First-principles data

intermetallic ScTi5 (space group P-62m, No. 189) by LDA → density of states within about 0.2 eV of the Fermi level 1.050 states/eV per atom
intermetallic TaNb (space group Fd-3m, No. 227) by r2SCAN+rVV10 → density of states within about 0.2 eV of the Fermi level 1.334 states/eV per atom, mean Fermi velocity 5.681 10⁵ m/s
scandium zirconium magnesium nitride (ScZr2MgN) (space group P4/mmm, No. 123), +0.8% biaxial strain in the (001) plane by MGGAC → density of states within about 0.2 eV of the Fermi level 0.440 states/eV per atom
palladium tin telluride (PdSnTe4) (space group C2/m, No. 12), on the lattice of PdSnSe4 by LDA (VWN) → density of states within about 0.2 eV of the Fermi level 0.509 states/eV per atom
Y2Rh (space group R-3m), on the lattice of La2Rh by r2SCAN (remark: doubtful: it relaxed to a cell whose proportions differ from the given one's by over 8%) → density of states within about 0.2 eV of the Fermi level 0.863 states/eV per atom, mean Fermi velocity 3.603 10⁵ m/s
ZrRu3C (space group Pm-3m) by LDA → density of states within about 0.2 eV of the Fermi level 0.303 states/eV per atom
ZrTiPd (space group P4/nmm) by rSCAN → density of states within about 0.2 eV of the Fermi level 0.809 states/eV per atom
intermetallic CaAu2AgZn2 (space group P-3m1, No. 164), -2% biaxial strain in the (0001) plane by BEEF-vdW → density of states within about 0.2 eV of the Fermi level 0.406 states/eV per atom, energy relative to the unstrained cell 6.081 meV/atom, mean in-plane stress, positive in tension -2.466 GPa